Simulation summary

When monoclinic BaLaCr$_2$O$_8$ [C2] is calculated with r2SCAN+U, the μ_Cr is 0.42 Bohr magnetons.